Simulation summary

1. CsCl-type RuSi (Pm-3m): PBEsol + Boltzmann transport with electron-phonon scattering (remark: the same calculation in r2SCAN missed its lab check; may not be converged) phonon-limited resistivity at 295 K 4.15 μΩ cm, electron mean free path at 295 K, as ρλ over the phonon-limited resistivity 40.3 nm
2. Ta (Im-3m), Y on Ta's site: DFT-r2SCAN relaxation volume (216-site supercell) 8.8 Å³, distance from the defect atom to the nearest Ta atom 2.98 Å, Bader charge of the Y defect atom 1.18 e
3. NiO⁻ formation by electron attachment to gas-phase NiOF with loss of a neutral fluorine atom: B2GP-PLYP-D3(BJ)//ωB97X-D3(BJ) (remark: not checked against measurements; a ground state's spin is unsure) thermochemical threshold energy at 0 K 3.62 eV
4. the reaction CH3C(CH)O* → CH3CO* + CH* on W(110): harmonic transition-state theory on r2SCAN+rVV10//rev-vdW-DF2 (remark: the same calculation in rev-vdW-DF2 missed its lab check on barriers) log10 of the forward rate constant in s⁻¹ (200 °C) 7.9, log10 of the forward rate constant in s⁻¹ (300 °C) 8.8, log10 of the forward rate constant in s⁻¹ (400 °C) 9.4, log10 of the backward rate constant in s⁻¹ (300 °C, per site at unit coverages) -0.6
5. gas-phase ion-pair formation e⁻ + SnCl3(OtBu) → SnCl2(OtBu)⁺ + Cl⁻ + e⁻: B2GP-PLYP-D3(BJ)//ωB97X-D3(BJ) (remark: not checked against measurements) thermochemical threshold energy at 0 K 8.00 eV
6. clean Cu(111), reaction Ru(tmm)(CO)3 → Ru(tmm)(CO)2* + CO* (Ru(tmm)(CO)3 = tricarbonyl(trimethylenemethane)ruthenium) at a full inhibitor layer of ethanethiol (bound by EtSH → C2H5S* + ½ H2; 6.1 per nm²), less one molecule per cell,, 1.48 nm² cell: optB88-vdW//r2SCAN+rVV10 (remark: not checked against measurements; a surface atom is drawn up, over an unknown barrier) reaction energy (from the separated reactants to the adsorbed products) 0.68 eV
7. loss of one H atom from adsorbed CH3CO to the Ni(111) surface, leaving CH2CO* and H*: optB88-vdW//rev-vdW-DF2 (remark: not checked against measurements) reaction energy (each species adsorbed separately) 0.32 eV
8. Ir (Fm-3m), in shear on (001) along [110], other stresses relaxed: RPBE (remark: past the first instability in r2SCAN) true shear stress (at 10.5% shear strain) 22.8 GPa, true shear stress (at 14% shear strain) 27.3 GPa, true shear stress (at 17.5% shear strain) 29.1 GPa, true shear stress (at 21% shear strain) 28.1 GPa
9. α-cristobalite SiO2(101) with 4.9 single silanols per nm², Cl atom (in Cl3HTa; bonded to Ta; Cl-Ta 2.35 Å; one of 2 alike) of the adsorbed product of the step O-TaCl4* + SiH4 → O-TaHCl3* + SiH3Cl (earlier: TaCl5 binds at O-H and loses Cl as HCl), coverage 0.61 per nm²: HSE06 ΔSCF on r2SCAN+rVV10 geometries (remark: its lab check passed, but had no case like this; the product may have lower forms) core-level Cl 2p3/2 binding energy (from the vacuum level of the adsorbate-free surface, calibrated to one measured line) 204.93 eV
10. HCHO adsorbed on Al/Rh-terminated RhAl(110): r2SCAN+rVV10//rev-vdW-DF2 (remark: the same calculation in rev-vdW-DF2 missed its lab check on binding energies) harmonic free energy of adsorption at 10 Pa (200 °C) -0.10 eV, harmonic free energy of adsorption at 10 Pa (300 °C) 0.17 eV, harmonic free energy of adsorption at 10 Pa (400 °C) 0.42 eV
11. amorphous HfO2 with 6.7 OH per nm², reaction O-H* + Hf(NMe2)4 → O-Hf(NMe2)3* + HNMe2 (Hf(NMe2)4 = tetrakis(dimethylamido)hafnium) at a full inhibitor layer of ethanethiol (bound by EtSH + OH* → C2H5S* + H2O; 3.3 per nm²), less one molecule per cell,, 1.19 nm² cell, gas at 10 Pa: transition-state theory on HSE06-D3(BJ)//r2SCAN+rVV10 (remark: not checked against measurements; an unconfirmed saddle; one patch of a glass that a learned potential made; with estimated vibrations) Arrhenius activation energy of the reaction from the adsorbed state (250 °C) 0.05 eV, log10 of the rate constant of the reaction from the adsorbed state in s⁻¹ (250 °C) 9.4, log10 of the reverse rate constant in s⁻¹ (250 °C) 11.5, log10 of the reaction probability per collision (250 °C) 0.0
12. gaseous Mo(CO)3(PH3)⁻, doublet, anion of: tricarbonyl(phosphine)molybdenum: ωB97X-D3(BJ) zero-point energy 1.408 eV
13. Al (aluminum) (#225), ruthenium replacing aluminum at the 60-degree (1/2)⟨110⟩ dislocation, Burgers vector 1/2⟨110⟩, line along ⟨110⟩, glide plane (111), one defect per 8.5 Å of line: DFT-PBEsol distance from Ru to its nearest atom (at the core) 2.62 Å, Löwdin charge of Ru (at the core) 0.17 e, distance of its best site from the core's centre 2.9 Å, excess Voronoi volume of its best site in the clean core -2.3 %
14. isolated neutral Te–Lu atom pair, lowest electronic state found, relative to the separate atoms: scalar-relativistic r2SCAN (remark: not checked against measurements) interaction energy (0.9 Å apart) 441.2 eV, interaction energy (1 Å apart) 282.4 eV, interaction energy (1.1 Å apart) 184.9 eV, interaction energy (1.2 Å apart) 122.4 eV, interaction energy (1.3 Å apart) 81.63 eV, interaction energy (1.4 Å apart) 54.47 eV
15. amorphous indium gallium zinc oxide with an atomic ratio of In:Ga:Zn = 3:1:2, In atom (neighbours O at 2.10, 2.16, 2.16 and 2.24 Å; nearest metal Zn at 3.01 Å; 2.1 Å from the defect) with the most spin in its sphere at an O vacancy (charge +1; the missing O was bonded to 3 In and 1 Zn; nearest metals Zn at 1.7 Å, In at 2.1 Å, In at 2.4 Å, In at 2.7 Å and In at 3.4 Å): DFT-r2SCAN (remark: not checked against measurements; a learned potential made the glass; it may ionize in a larger cell; this method's Ga and In couplings were 30 to 70% too small in two measured radicals; the isotropic part lacks core polarization; this form is never the stable one in HSE06) isotropic ¹¹⁵In hyperfine coupling 3123 MHz, principal ¹¹⁵In hyperfine value (smallest in size) 3057 MHz, principal ¹¹⁵In hyperfine value (middle in size) 3062 MHz, principal ¹¹⁵In hyperfine value (largest in size) 3251 MHz
16. Si0.5Ge0.5(100)-(2×1), with one H on each dimer atom, etch step H2O2(g) → H2O (near the surface, with no covalent bond to it) + O (on the site's own Ge and its neighbour Si), with the surface's Ge-Si (the named bond) parted (the first reaction of H2O2 near the Ge-Si dimer bond of (*Si)2(*SiH)GeH), at a site where one Si atom starts bonded to H at 1.49, Ge at 2.38, Ge at 2.39, Ge at 2.44 Å, 1.22 nm² cell: RPBE//r2SCAN+rVV10 (remark: not checked against measurements; one random arrangement of the alloy) adsorption energy before reaction (negative if bound) 0.09 eV, reaction energy (from the separated reactants to the product) -3.91 eV